mono-H-terminated Si(111), one H per top-layer Si, etch step (*Si)3SiH + H2O(g) + H2O(g) → (*Si)3Si(OH) + H2(g) + H2O(g) (H2O replacing H, with a second H2O as the proton's relay), 1.15 nm² supercell by transition-state theory on r2SCAN+rVV10 (remark: this method missed its lab check on barriers) => log10 of the rate constant of crossing the barrier in s⁻¹ (from the adsorbed state, 25 °C) -6.8, log10 of the rate constant of crossing the barrier in s⁻¹ (from the adsorbed state, 250 °C) 0.3, log10 of the rate constant of crossing the barrier in s⁻¹ (from the adsorbed state, 600 °C) 3.9
α-cristobalite SiO2(101) with 4.9 single silanols per nm², reaction O-SiH3* + H2O → O-SiH2(OH)* + H2 (co-reactant's ligand exchange; following O-H* + SiH3(NiPr2) → O-SiH3* + HNiPr2; the grafted Si is bonded to one O of the surface), 1.63 nm² cell by transition-state theory on RPBE//r2SCAN+rVV10 (remark: r2SCAN+rVV10 missed its lab check on barriers) => log10 of the rate constant of crossing the barrier in s⁻¹ (from the adsorbed state, 300 °C) -1.5, log10 of the rate constant of crossing the barrier in s⁻¹ (from the adsorbed state, 400 °C) 0.2
otherwise H-covered Si(001)-2×1, with its top three layers of Ge, reaction Cl* + H* → HCl(g) (recombinative desorption) with one atom from each of two neighbouring top atoms that aren't dimerised (GeH-Cl and GeH-H), 2.36 nm² cell by transition-state theory on r2SCAN+rVV10 (remark: this method missed its lab check on barriers; a lower path may exist) => log10 of the rate constant of crossing the barrier in s⁻¹ (400 °C) -0.3, log10 of the rate constant of crossing the barrier in s⁻¹ (600 °C) 2.8, log10 of the rate constant of crossing the barrier in s⁻¹ (800 °C) 4.8, log10 of the rate constant of crossing the barrier in s⁻¹ (1000 °C) 6.2